Calculated properties

formula & symmetry & case & method & remark & isotropic ¹³C hyperfine coupling constant [MHz] & dipolar part of the ¹³C hyperfine interaction, (A∥ − A$_{iso}$)/2 [MHz] \\
\hline
C & Fd-3m & Co on C's site, charge 0, spin 1/2, about C2v symmetry, nucleus: C with 4 C at 1.52 to 1.56 Å, 2.48 Å from the atom with the most spin, mean of 4 alike & r²SCAN on HSE06 geometries & in a test radical the isotropic part was over 25% off the all-electron value & -7.98 & 0.57 \\